HSE06 predicts that KMg3ZnPAs2 (space group Pmm2) has a computed band gap Eg of 1.72 eV. DD-r²SCANH predicts that SrBa2O3 (space group Immm) (-3% uniaxial strain along [010]) has a computed band gap Eg of 4.31 eV. HSE06 predicts that AlFeF5 (space group Immm) has a computed band gap Eg of 4.61 eV. r2SCAN predicts that AlCuNiIr (space group F-43m) has a computed band gap Eg of 0.00 eV. HISS predicts that AlGa3AsP3 (space group Pm) has a computed band gap Eg of 2.27 eV. HSE06 predicts that Ga2In2Ba (space group I4/mmm) (at 2 GPa) has a computed band gap Eg of 0.00 eV. HSE06 predicts that TaTiSi (space group Fmmm) (on the lattice of HfTiSi) has a computed band gap Eg of 0.00 eV. r²SCAN+SOC gives AlZnAuTi (space group F-43m) a computed band gap Eg of 0.00 eV.